* iodine trifluoride (IF3) (Cmc21, No. 36), strained +1.5% in shear between [001] and [010]: DFT-LDA electron effective mass m* 3.01 m_0
* InAlNSb (R3m, No. 160), strained +4.5% in shear between [0001] and [1-100]: PET-OMAD-S (machine-learned potential) strain energy Es 3.343 meV atom⁻¹, shear stress τ 1.079 GPa
* GeSi3O8 (C2/m), -1.5% biaxial strain in the (100) plane: PBE0@PBE calculated VBM–CBM gap 6.65 eV
* AuAgI2 (R3m): GGA-PBEsol incompressibility 39 GPa